First-principles data

We ran DFT (r2SCAN) on a H_F center in strontium monofluorophosphate (SrPO3F) (No. 14) (1 in every 4 substituted) and found that its lattice constant a is 6.707 Å, its lattice constant b is 7.092 Å, its lattice constant c is 8.728 Å, its mean distance from the doped site to its nearest neighbour is 1.410 Å and its change in volume per atom is -0.444 %.
We ran DFT-PBEsol on SrFeO2Cl (No. 12) (remark: not the ground state) and found that its net magnetic moment is 0.8 μB/atom.